First-principles data

BHoMoS (P63mc) was studied in PBE, where its shear elastic modulus equals 79 GPa and its tensile modulus equals 199 GPa.